1. gaseous SiCl3(OiPr), name: trichloro(isopropoxy)silane: ωB97X-D3(BJ) shortest distance from the central silicon atom to a ligand chlorine atom 2.016 Å, longest Si(center)–Cl(ligand) distance 2.032 Å, internuclear separation R(Si–O) 1.606 Å, smallest chlorine–silicon–chlorine angle 107 deg, widest Cl–Si–Cl angle 110 deg, narrowest Cl–Si–O angle 108 deg